DFT results

pristine α-Al$_2$O$_3$(0001), Cl atom (bonded to Al of the surface) of reacted SiMeCl3 (split into CH3Cl2Si (on Al and O) and Cl (on Al)), at a coverage of 0.73/nm² by r2SCAN+rVV10 (remark: other products may be lower) → Cl–Al(surf) bond length 2.14 angstrom, vertical distance above the highest heavy atom of the adsorbate-free surface 2.6 angstrom
NH$_2$/H-terminated AlN(10$\bar{1}$0) (one NH$_2$ on each top-layer Al, one H on each top-layer N), Cl atom (in CH3AlCl; bonded to Al; accepting 3 H bonds from N) of the adsorbed product of the step N-H* + AlMe2Cl → N-AlMeCl* + CH4, at a coverage of 1.08/nm² by r2SCAN+rVV10 (remark: the product may have lower forms) → d(Cl–Al) 2.20 angstrom, min. accepted H-bond length (H···A, donor N) 2.41 angstrom, vertical distance above the highest heavy atom of the adsorbate-free surface 1.3 angstrom